HSE06 run on In2PAs (R3m) finished: calculated width of the largest electronic gap close to E_F = 0.759 eV, calculated highest occupied to lowest unoccupied eigenvalue gap = 0.759 eV
HSE06+D3(BJ) run on GeInTe₃ (#162) finished: calculated width of the largest electronic gap close to E_F = 1.107 eV, calculated highest occupied to lowest unoccupied eigenvalue gap = 1.107 eV